First-principles data

formula; space group; functional; effective mass of electrons at an angle of 6° to the normal of the ab plane [m0]; m_e* (6° from [100]) [m0]; electron effective mass along [010] [m0]
Ca3SeO10Te2; P2_1; r²SCAN; 1.4; 3.0; 3.3